First-principles data

transition-state theory on PBEsol with r2SCAN+rVV10's prefactor predicts that a single Al adatom at an A step (with a square microfacet) of Au(111) (remark: the same calculation in r2SCAN+rVV10 missed its lab check on barriers; the adatom is metastable, as it's lower once it enters or rearranges the surface) has a terrace diffusion hop rate per path at 25 °C of 1.3e+11 s⁻¹.